Formula & Space group & Method & Result \\
\hline
Tl4Pm3YS8 & R-3m & r2SCAN+rVV10 & electron density of states mass 1.4 m_e; effective density of conduction states at 300 K 4.1e+19 per cm³; distance to the next conduction band 0.05 eV; hole mass 0.36 m_e; hole density of states mass 0.38 m_e; effective density of valence states at 300 K 5.9e+18 per cm³ \\
AcMo(PO₄)₂ & P3̄, #147 & r2SCAN+U & electron density of states mass 9.0 m_e; effective density of conduction states at 300 K 6.8e+20 per cm³; distance to the next conduction band of its spin 0.04 eV; distance to the conduction bottom of the other spin 0.32 eV; hole mass 4.4 m_e; hole density of states mass 5.7 m_e \\
K₂BiPuO₆ & Fm3̄m, #225 & DFT-r2SCAN & electron density of states mass 14 m_e; effective density of conduction states at 300 K 1.3e+21 per cm³; distance to the next conduction band of its spin 0.00 eV; hole mass 1.8 m_e; hole density of states mass 1.9 m_e; effective density of valence states at 300 K 6.7e+19 per cm³ \\
Cs₃TlTe₂O₈ & P3̄m1, #164 & DFT-r2SCAN & electron density of states mass 0.81 m_e; effective density of conduction states at 300 K 1.8e+19 per cm³; distance to the next conduction band 1.11 eV; hole mass 3.7 m_e; hole density of states mass 5.5 m_e; effective density of valence states at 300 K 3.2e+20 per cm³ \\